{"compound": "Co₃Pt₆Ni₂Pd", "space_group": "P1̄, No. 2", "method": "MACE-MPA-0 (machine-learned potential)", "bulk modulus [GPa]": 226}